Calculated properties

With r2SCAN, we obtain for beryllia (I4/m) a ⟨q_Bader⟩(Be) of 1.76 e and a ⟨q_Bader⟩(O) of -1.76 e. Calculations on ordered Ba1.5Sr0.5CaMoO6 (P-4m2) with r2SCAN yield a ⟨q_Bader⟩(Ba) of 1.60 e, a ⟨q_Bader⟩(Sr) of 1.67 e, a ⟨q_Bader⟩(Ca) of 1.56 e, a ⟨q_Bader⟩(Mo) of 2.89 e and a ⟨q_Bader⟩(O) of -1.28 e. With r2SCAN, we obtain for AgGa6Al2 (P-6m2) a ⟨q_Bader⟩(Ag) of -0.12 e, a ⟨q_Bader⟩(Ga) of -0.11 e and a ⟨q_Bader⟩(Al) of 0.39 e. Calculations on Ca2LaNi4In2 (C2/m) with r2SCAN yield a ⟨q_Bader⟩(Ca) of 1.31 e, a ⟨q_Bader⟩(La) of 1.36 e, a ⟨q_Bader⟩(Ni) of -0.80 e and a ⟨q_Bader⟩(In) of -0.39 e. Calculations on Ta6CoAl2 (P-62m) with r2SCAN yield a ⟨q_Bader⟩(Ta) of 0.35 e, a ⟨q_Bader⟩(Co) of -1.64 e and a ⟨q_Bader⟩(Al) of -0.24 e. With r2SCAN, we obtain for MgAlTiS4 (Imma) a ⟨q_Bader⟩(Mg) of 1.68 e, a ⟨q_Bader⟩(Al) of 2.36 e, a ⟨q_Bader⟩(Ti) of 1.75 e and a ⟨q_Bader⟩(S) of -1.45 e. With r2SCAN, we obtain for Cr3N2 (R-3c) a ⟨q_Bader⟩(Cr) of 1.07 e and a ⟨q_Bader⟩(N) of -1.61 e. Calculations on Mn6C2N (P-31m) with r2SCAN yield a ⟨q_Bader⟩(Mn) of 0.74 e, a ⟨q_Bader⟩(C) of -1.43 e and a ⟨q_Bader⟩(N) of -1.59 e. With r2SCAN, we obtain for GaRh2Se4 (Fd-3m) a ⟨q_Bader⟩(Ga) of 0.80 e, a ⟨q_Bader⟩(Rh) of 0.35 e and a ⟨q_Bader⟩(Se) of -0.37 e. Calculations on Co3AlO6 (C2/m) with r²SCAN+U yield a ⟨q_Bader⟩(Co) of 1.56 e, a ⟨q_Bader⟩(Al) of 2.59 e and a ⟨q_Bader⟩(O) of -1.21 e. Calculations on Ba2PdUS5 (Cmc21) with r²SCAN+rVV10 yield a ⟨q_Bader⟩(Ba) of 1.47 e, a ⟨q_Bader⟩(Pd) of 0.19 e, a ⟨q_Bader⟩(U) of 2.10 e and a ⟨q_Bader⟩(S) of -1.05 e. Calculations on Sm5Ga3 (I4/mcm) with r2SCAN yield a ⟨q_Bader⟩(Sm) of 1.11 e and a ⟨q_Bader⟩(Ga) of -1.84 e. With r2SCAN, we obtain for CaMgB14 (Imma) a ⟨q_Bader⟩(Ca) of 1.45 e, a ⟨q_Bader⟩(Mg) of 1.68 e and a ⟨q_Bader⟩(B) of -0.22 e. Calculations on SrMg3Rh (Pm-3m) with r2SCAN yield a ⟨q_Bader⟩(Sr) of 1.28 e, a ⟨q_Bader⟩(Mg) of 1.17 e and a ⟨q_Bader⟩(Rh) of -4.79 e. Calculations on Ti3Nb3B4 (Amm2) with r2SCAN yield a ⟨q_Bader⟩(Ti) of 1.13 e, a ⟨q_Bader⟩(Nb) of 0.78 e and a ⟨q_Bader⟩(B) of -1.44 e. With r2SCAN, we obtain for Ta3Ni5Sb5 (C2) a ⟨q_Bader⟩(Ta) of 1.31 e, a ⟨q_Bader⟩(Ni) of -0.65 e and a ⟨q_Bader⟩(Sb) of -0.14 e.